Calculated properties

We ran r²SCAN on a (21-30)-oriented hexagonal AlHf6NiSb surface (P-6) (nonmagnetic calculation) and found that its surface energy is 1.99 J/m2.

We ran r²SCAN on a (100)-oriented L10 CoNi surface (P4/mmm) and found that its surface energy is 2.67 J/m2.

We ran r²SCAN on a (0001)-oriented hexagonal TeZr2 surface (P6_3/mmc) and found that its surface energy is 1.09 J/m2.

When a (10-11)-oriented hexagonal B3CoTa2 surface (P6/mmm) (nonmagnetic calculation) is calculated with r²SCAN, the surface energy is 3.14 J/m2.

We ran r²SCAN on a (20-21)-oriented hexagonal HfN2Pa2Si surface (P6_3/mmc) and found that its surface energy is 1.57 J/m2.

When a (001)-oriented tetragonal Ir5SiTi surface (P4/mmm) is calculated with r²SCAN, the surface energy is 2.20 J/m2.

When a (11-20)-oriented hexagonal Al3Ni2RuY3 surface (P-62m) (nonmagnetic calculation) is calculated with r²SCAN, the surface energy is 1.43 J/m2.

We ran r²SCAN on a (112)-oriented tetragonal Ga2NTi5 surface (I4/mmm) and found that its surface energy is 1.91 J/m2.

When a (111)-oriented tetragonal InSnTe2 surface (P4/mmm) is calculated with r²SCAN, the surface energy is 0.26 J/m2.

When the (110) surface of Li3Zn2Be8B3O16 (P-4) is calculated with r²SCAN, the surface energy is 1.17 J/m2.

When a (110)-oriented orthorhombic PZr3 surface (Pnma) is calculated with r²SCAN, the surface energy is 1.84 J/m2.

We ran r²SCAN on a (310)-oriented orthorhombic Mg2S2SeZn surface (Cmc2_1) and found that its surface energy is 0.53 J/m2.

When a (110)-oriented triclinic CdHg3O16PbSn3Zn4 surface (P1) is calculated with r²SCAN, the surface energy is 0.79 J/m2.

When the (210) surface of ErPt2 (Fd-3m) is calculated with r²SCAN, the surface energy is 1.65 J/m2.

When the (103) surface of NbV2W7 (P2/m) is calculated with r²SCAN, the surface energy is 3.27 J/m2.

When a (101)-oriented orthorhombic B6V5 surface (Cmmm) is calculated with r²SCAN, the surface energy is 3.36 J/m2.

We ran r²SCAN on a (11-21)-oriented hexagonal B2ErIr3 surface (P6/mmm) and found that its surface energy is 1.99 J/m2.

When a (11-21)-oriented trigonal AlBeCuS7Si2 surface (P3_1) is calculated with r²SCAN (remark: may be polar), the surface energy is 0.46 J/m2.

When a (0001)-oriented hexagonal Ga4NTi8 surface (P6_3/mmc) is calculated with r²SCAN, the surface energy is 1.87 J/m2.

When a (11-20)-oriented hexagonal TeZr8 surface (P-6m2) is calculated with r²SCAN, the surface energy is 1.36 J/m2.

When a (30-31)-oriented hexagonal Co6TaW surface (P-6m2) (nonmagnetic calculation) is calculated with PBEsol, the surface energy is 3.47 J/m2.

We ran r²SCAN on a (310)-oriented orthorhombic Ga3Lu2N3Zr4 surface (Cmcm) and found that its surface energy is 1.54 J/m2.

When a (0001)-oriented trigonal Cr4GeMn3S5Se3Zn2 surface (P31m) is calculated with r²SCAN, the surface energy is 0.56 J/m2.

When the (130) surface of Ti3P (I-4) is calculated with r²SCAN, the surface energy is 2.21 J/m2.